DFT results

## Cd$_{5}$MgS$_{4}$Se$_{2}$ [Cm]
WC results
average electron effective mass: 0.13 m₀

## In$_{5}$As$_{3}$S$_{2}$O [Pmm2]
HSE12 results
average electron effective mass: 0.12 m₀

## Al$_{3}$InSb$_{2}$As$_{2}$ [R3m]
r2SCAN+D3(BJ) results
average electron effective mass: 0.09 m₀

## ZnTiF6 [C2/m]
mBEEF results
remark: doubtful
average electron effective mass: 7.39 m₀

## potassium lithium fluoride KLi$_{2}$F$_{3}$ [Immm]
PBEsol results
average electron effective mass: 0.64 m₀

## Sr4Te3S [Pm-3m]
LDA results
average electron effective mass: 0.36 m₀

## Mg$_{3}$STe$_{2}$ [P-3m1]
MS-B86bl results
average electron effective mass: 0.26 m₀

## magnesium metagermanate [C2/m]
AM05 results
average electron effective mass: 0.34 m₀

## cadmium mercury zinc selenide Cd$_{2}$HgZn$_{3}$Se$_{6}$ [P3m1]
EV93 results
average electron effective mass: 0.11 m₀

## cesium gold bromide Cs$_{3}$AuBr$_{2}$ [I4/mmm]
N12 results
average electron effective mass: 0.51 m₀

## ZnHgCd$_{2}$Te$_{2}$SeS [Pmm2]
r2SCAN+D3(BJ)+SOC results
average electron effective mass: 0.07 m₀

## gold cadmium tin sulfide Au$_{2}$CdSnS$_{4}$ [I-42m]
HISS results
average electron effective mass: 0.11 m₀

## Li2SiSe2S [Cc]
r²SCAN results
remark: doubtful
average electron effective mass: 1.13 m₀

## Na6OPo2 [P-3m1]
MS-B86bl results
average electron effective mass: 0.14 m₀

## TlSeS [P2$_{1}$/c]
MS-B86bl results
average electron effective mass: 0.72 m₀

## calcium hafnium tin oxide Ca$_{2}$HfSnO$_{6}$ [C2/m]
LDA results
average electron effective mass: 0.53 m₀